{"compound": "gas-phase reaction SbMe2(NCO) → SbMe2 + NCO", "method": "r2SCAN-D4//PBE0-D3(BJ)", "remark": "not checked against measurements", "enthalpy of bond dissociation at 298 K [kJ mol⁻¹]": 330.9}
{"compound": "copper (Cu)", "space_group": "Fm3̄m, #225", "system": "Mn replacing Cu at the coherent twin interface with (111) twin plane", "method": "r2SCAN", "local magnetic moment on Mn in the site adjacent to the fault plane [Bohr magnetons]": 3.88, "magnetic moment of Mn far from the fault [Bohr magnetons]": 3.86}
{"compound": "surface decomposition of MoO(OH)Cl₂* to MoO₂Cl₂* + H* on the Si termination of Mo₅Si₃(110)", "method": "optB88-vdW//rev-vdW-DF2", "remark": "this method puts whole depositions too far uphill; a bond is so stretched that an adsorbate may be little more than its pieces", "ΔEr (each adsorbed species calculated separately) [eV]": 0.18}
{"compound": "amorphous multicomponent oxide with In, Ga and Zn cations in a mole ratio of 10:1:1", "system": "Zn atom (bonded to 3 O; to 4 O without the defect; 2.94 Å from the defect) at interstitial H (charge -1; as a hydroxyl; nearest metals In at 2.6 Å, Zn at 2.6 Å, In at 2.7 Å, In at 2.8 Å and Zn at 2.9 Å)", "method": "LAK on r2SCAN geometries", "remark": "such values missed their lab check; a learned potential made the glass; it may ionize in a larger cell; metals trap two of the electrons, and in HSE06 such forms are almost never as stable as charge +1", "⁶⁷Zn quadrupolar coupling constant C_Q [MHz]": 49.6}
{"compound": "germanium (100) surface in the 2×1 reconstruction with one hydrogen atom at each end of every dimer", "system": "etch step (*Ge)2(*GeH)GeH + HCl(g) → (*Ge)(*GeH)GeHCl + *GeH (HCl breaking the Ge-Ge back bond), 1.28 nm² cell", "method": "transition-state theory on r2SCAN+rVV10", "remark": "this method missed its lab check on barriers; a lower path may exist", "log₁₀[r(1 Torr, 25 °C)/s⁻¹] for reaction from the gas phase (r per free site)": -16.2, "log₁₀[r(1 Torr, 250 °C)/s⁻¹] for reaction from the gas phase (r per free site)": -7.9, "log₁₀[r(1 Torr, 600 °C)/s⁻¹] for reaction from the gas phase (r per free site)": -3.3, "log10(k/s⁻¹) for barrier crossing from the adsorbed state at 25 °C": -10.1, "log10(k/s⁻¹) for barrier crossing from the adsorbed state at 250 °C": -0.6}
{"compound": "Mg on Hf's site in a stack of amorphous HfO2 between TiN(001) electrodes with 5.2 more O per nm²", "system": "3.1 Å from the electrode's outer plane at interface 1, in the amorphous HfO2, at a site bonded to 1 N + 7 O, 8.6×10¹³ per cm²", "method": "PBEsol", "remark": "one site in one model", "change in the electrode's Bader electron count caused by the defect": -0.66, "net Bader charge of the Mg atom [e]": 1.74}
{"compound": "the asymmetric 49.1° tilt grain boundary about [111], (0 1 -1)/(-4 5 -1) in fcc Ir", "method": "r2SCAN", "interfacial excess volume per unit area [Å]": 0.34, "min. Ir-Ir interatomic distance, d_min [Å]": 2.49}
{"compound": "amorphous SiO₂ surface bearing 4.1 OH groups per nm²", "system": "reaction O-SiH2(NHtBu)* + H2O → O-SiH2(OH)* + tBuNH2 (co-reactant's ligand exchange; following O-H* + SiH2(NHtBu)2 → O-SiH2(NHtBu)* + tBuNH2; the grafted Si is bonded to one O of the surface), 1.45 nm² cell", "method": "ωB97M-V//r2SCAN+rVV10 with a CCSD(T) cluster correction", "remark": "r2SCAN+rVV10 missed its lab check on barriers; a higher saddle may lie on the way; one patch of a glass that a learned potential made", "ΔE‡ (from the adsorbed state) [eV]": 0.29, "ΔE‡ measured from the infinitely separated reactants [eV]": -0.13, "energetic span of the reaction path, desorption included (largest rise from any state to a later one) [eV]": 0.29}
{"compound": "gaseous Co(NO)(SMe2)", "system": "name: (dimethyl sulfide)(nitrosyl)cobalt", "method": "ωB97M-V//ωB97X-D3(BJ)", "remark": "not checked against measurements; spin-contaminated", "adiabatic electron affinity (AEA) [eV]": 0.05}
{"compound": "wurtzite-structure AlN with 25% of its cation sites occupied by Yb", "system": "stress-free, one quasi-random Al36Yb12N48 cell", "method": "r2SCAN+rVV10", "remark": "not checked against measurements", "cell length a [Å]": 3.267, "unit-cell edge c [Å]": 5.084}
{"compound": "pristine surface of amorphous HfO₂", "system": "surface Hf atom (bonded to 6 O; 2.1 Å below the surface's top heavy atom)", "method": "HSE06 ΔSCF on r2SCAN+rVV10 geometries", "remark": "its lab check passed, but had no case like this; one small patch, and a learned potential made the glass; its calibration, in a metal, may not carry over; less sure for a transition metal in a compound", "binding energy Eb of the hafnium 4f7/2 level with respect to the vacuum level on a scale anchored to one measured peak [eV]": 22.16}
{"compound": "gaseous LaCl3(NHMe2)", "system": "name: trichloro(dimethylamine)lanthanum", "method": "binary-encounter-Bethe (BEB) theory on Hartree-Fock orbitals with an ωB97M-V threshold", "remark": "not checked against measurements; Hartree-Fock's electronic state may differ from DFT's", "electron-impact TICS at 12 eV [Å²]": 0.558, "electron-impact TICS at 15 eV [Å²]": 3.52, "electron-impact TICS at 20 eV [Å²]": 8.50, "electron-impact TICS at 30 eV [Å²]": 15.2, "electron-impact TICS at 50 eV [Å²]": 20.9, "electron-impact TICS at 70 eV [Å²]": 22.0}
{"compound": "diffusion of the interstitial C in bulk tetragonal WSi2", "method": "PBEsol", "remark": "the same calculation in r2SCAN missed its lab check", "migration energy [eV]": 0.92}
{"compound": "the reaction BO* → B* + O* on Mo(111)", "method": "rev-vdW-DF2", "remark": "this method missed its lab check", "activation energy (Ea) relative to the adsorbed reactant state [eV]": 0.88}
{"compound": "one Mn atom on free-standing monolayer 1H-WSe2 with O in place of one Se of the upper face", "method": "RPBE on r2SCAN+rVV10 geometries", "remark": "not checked against measurements; assumes that the spin changes freely", "Eb(top→bottom) through the sheet, referenced to the landing site [eV]": 1.72, "Eb(bottom→top) through the sheet, referenced to the landing site [eV]": 1.23}
{"compound": "interstitial O in amorphous In-Ga oxide (In:Ga = 1:5)", "system": "at a site where it rests at charge 0 as a peroxide ion, with O bonded to Ga at 2.00 Å, Ga at 2.02 Å, and O bonded to Ga at 1.86 Å, In at 2.52 Å", "method": "HSE06 (relaxed in HSE06)", "remark": "a learned potential made the glass; not checked against measurements, and a related check on crystals missed; one site in one model", "charge-state transition level (1-/0) under the CBM [eV]": 0.74, "charge-state transition level (2-/1-) under the CBM [eV]": 1.76, "charge-state transition level (2-/0) referenced to the VBM [eV]": 2.01, "charge-state transition level (1-/0) referenced to the VBM [eV]": 2.52, "charge-state transition level (2-/1-) referenced to the VBM [eV]": 1.50}
{"compound": "dissociative ionization of gas-phase CH₂FO by electron impact to give CH₂F⁺ + O + 2e⁻", "system": "parent molecule: fluoromethoxy radical", "method": "ωB97M-V//ωB97X-D3(BJ)", "remark": "not checked against measurements", "thermodynamic threshold (T = 0 K) [eV]": 13.38}
{"compound": "amorphous InGaO_x (In/Ga = 3/1)", "system": "Ga atom (neighbours O at 1.81, 1.85, 1.86 and 1.86 Å; nearest metal Ga at 3.15 Å; 3.82 Å from the defect) at an O vacancy (charge +2; the missing O was bonded to 3 In and 1 Ga; nearest metals In at 2.4 Å, In at 2.4 Å, In at 2.7 Å, Ga at 3.0 Å and Ga at 3.5 Å)", "method": "r2SCAN", "remark": "such values missed their lab check; a learned potential made the glass; includes a lasting rearrangement of the glass", "⁷¹Ga quadrupole coupling C_Q (eQV_zz/h) [MHz]": -10.4, "EFG asymmetry parameter η": 0.73}
{"compound": "Ta", "space_group": "Im-3m", "system": "in uniaxial strain normal to (111), lateral lattice held", "method": "RPBE", "true stress at 1.2% tensile strain [GPa]": 3.29, "true stress at 3% tensile strain [GPa]": 7.87, "true stress at 6% tensile strain [GPa]": 14.3, "true stress at 9% tensile strain [GPa]": 19.1, "true stress at 12% tensile strain [GPa]": 22.1, "true stress at 15% tensile strain [GPa]": 24.0}
{"compound": "aluminum arsenide (AlAs)", "system": "complex formed by an O atom occupying an As lattice site and a H interstitial defect, charge 0, Cs symmetry, local vibrational mode: the 2nd highest of 10 found about its light atoms, a bend or wag of H across its bonds to Al and Al", "method": "r2SCAN", "remark": "further local modes may be missing", "H→D isotope shift of the defect's harmonic vibrational frequency [cm^-1]": -194.3, "harmonic frequency ratio r = ω(H)/ω(D) for deuterium substitution of the defect's hydrogen": 1.349, "change in harmonic vibrational frequency upon ¹⁸O labeling of the ¹⁶O atom of the defect [cm^-1]": -2.0}
{"compound": "amorphous Al2O3 with 7.2 OH per nm²", "system": "reaction [C5H7O2]* + MoO2Cl2 → Cl* + [C5H7O2]MoO2Cl* at a full inhibitor layer of acetylacetone (enol) (bound by Hacac + OH* → C5H7O2* + H2O; 3.6 per nm²), 1.11 nm² cell, gas at 10 Pa", "method": "transition-state theory on r2SCAN+rVV10", "remark": "not checked against measurements; a product has no bond to the surface, and might desorb; from a constrained structure, not a true saddle; one patch of a glass that a learned potential made; the product can fall back, so it assumes a further step that takes 1 s; the slab has a lower form; with estimated vibrations", "log10 of the net rate per site in s⁻¹ at 250 °C, ignoring competing reactions": -8.0, "log10 of the net rate per site in s⁻¹ at 400 °C, ignoring competing reactions": -6.4, "log10 of the net rate per site in s⁻¹ at 550 °C, ignoring competing reactions": -6.4}
{"compound": "anatase TiO2", "system": "(112) film at -2% biaxial strain, space group C2/c, the ideal anatase cell's axes a ≤ b, single domain at 0 K and fixed strain", "method": "PBEsol", "remark": "the same calculation in r2SCAN+rVV10 missed its lab check", "min. principal dielectric constant (static)": 27.4, "intermediate principal static dielectric constant": 53.5, "largest principal static dielectric constant": 63.3}
{"compound": "the bcc Ta(110) / hcp Ru(0001) junction", "system": "the lowest in energy of 3 small samples, listed from the bottom up, matched at 9:11 surface cells, strained by up to 0.1%, each crystal's close-packed rows turned from the last one's by 5°, with about 50% of the atoms exchanged at random between the two interfacial planes", "method": "r2SCAN", "remark": "the mixing is imposed, and needn't be stable", "minimum Ta–Ru separation between the underlying Ta and the overlying Ru [Å]": 2.50}
{"compound": "clean NiSi(010) surface (indexed in Pnma with b as the shortest axis)", "system": "Cl atom (bonded to Si of the surface) of reacted SiHCl3 (split into Cl2HSi (on Ni and Si) and Cl (on Si)), coverage 0.89 per nm²", "method": "r2SCAN+rVV10", "remark": "the thin slab distorts; the surface is metastable, as it has a lower form; other products may be lower", "Cl(adsorbate)-Si(surface) bond distance [Å]": 2.11, "vertical offset Δz from the highest non-H atom of the pre-adsorption surface [Å]": 2.0}
{"compound": "gaseous SiBr3⁻", "system": "singlet, anion of: tribromosilyl radical", "method": "ωB97X-D3(BJ)", "center-to-ligand Si-Br separation [Å]": 2.357, "angle between two Si–Br bonds [degrees]": 97}
{"compound": "pseudomorphic Pd on Mo(110)", "system": "3 monolayers", "method": "r2SCAN+rVV10", "work function (WF) [eV]": 5.22, "minimum interatomic distance between the first monolayer and substrate Mo [Å]": 2.69, "average Bader charge of the first-layer atoms [e]": -0.28, "layer-resolved Hirshfeld spin moment per atom of the top layer, absolute value [Bohr magnetons]": 0.00, "top-layer εd relative to EF [eV]": -1.65}
{"compound": "gallium arsenide (GaAs)", "system": "Zr atom occupying a Ga lattice site, with the pure elements as reservoirs", "method": "r2SCAN with HSE06 band edges", "remark": "not checked against measurements", "defect formation energy E^f for a mid-gap Fermi level [eV]": 0.51, "ground-state defect charge for EF − EV = Eg/2 [e]": 1}
{"compound": "Al(CH₃CH(CH₃)O)I2/γ-TiAl(110) (Al termination)", "method": "optB88-vdW//rev-vdW-DF2", "remark": "the same calculation in rev-vdW-DF2 missed its lab check on binding energies; some starts fell apart, so it may be short-lived", "harmonic free energy of adsorption at 10 Pa and 200 °C [eV]": -1.38, "harmonic free energy of adsorption at 10 Pa and 300 °C [eV]": -1.08, "harmonic free energy of adsorption at 10 Pa and 400 °C [eV]": -0.78}
{"compound": "Mg3In", "space_group": "P63/mmc", "system": "r2SCAN structure", "method": "PBEsol + Boltzmann transport with a constant mean free path", "remark": "not checked against measurements", "relative resistivity change in a transverse magnetic field (orbital effect, averaged over three axes, B times mean free path of 100 T nm) [%]": 5.1, "relative resistivity change in a transverse magnetic field (orbital effect, averaged over three axes, B times mean free path of 1000 T nm) [%]": 85, "ordinary (orbital) longitudinal magnetoresistance averaged over three axes at a field–mean-free-path product of 100 T nm [%]": 2.7, "ordinary (orbital) longitudinal magnetoresistance averaged over three axes at a field–mean-free-path product of 1000 T nm [%]": 33}
{"compound": "ruthenium monosilicide (RuSi)", "space_group": "Pm3̄m, #221", "system": "freestanding [110]-oriented nanowire, 0.55 nm in diameter,, 8 atoms per repeat, as Ru4Si4, 300 K, current along the wire", "method": "PBEsol on rescaled r2SCAN geometries", "remark": "not checked against measurements", "ballistic conductance at -0.2 eV relative to the Fermi level [G₀]": 3.73, "ballistic conductance at -0.1 eV relative to the Fermi level [G₀]": 3.17, "ballistic conductance at +0.1 eV relative to the Fermi level [G₀]": 2.41, "ballistic conductance at +0.2 eV relative to the Fermi level [G₀]": 4.39}
{"compound": "gaseous AlH(CH2)(CH3)", "method": "ωB97M-V//ωB97X-D3(BJ)", "spin multiplicity of the ground state": 2}
{"compound": "Cl on O's site in a stack of amorphous SiO2 between W(110) electrodes with 1.8 more O per nm²", "system": "2.2 Å from the electrode's outer plane at interface 1, at a site bonded to 1 Si + 2 W, 8.8×10¹³ per cm²", "method": "HSE06", "remark": "one site in one model; the defect moves or rebonds away from this site; not checked against measurements", "E_f at the electrode's EF (Cl₂ and O₂ molecule references) [eV]": 1.54}